First-principles data

Ti(OiPr)4 adsorbed on bare Cu2O(111), coverage 0.81 per nm², intact by rev-vdW-DF2//r²SCAN+rVV10 (remark: not checked against measurements) => E_ads (negative for stable adsorption) -2.77 eV
amorphous In2O3, O atom (bonded to 3 In; 1.90 Å from the defect) at interstitial H (charge +1; as a hydroxyl; nearest metals In at 2.4 Å, In at 2.7 Å, In at 2.7 Å, In at 2.8 Å and In at 2.8 Å) by HSE06 on r²SCAN geometries (remark: such values missed their lab check; a learned potential made the glass) => ¹⁷O quadrupolar coupling constant C_Q 4.41 MHz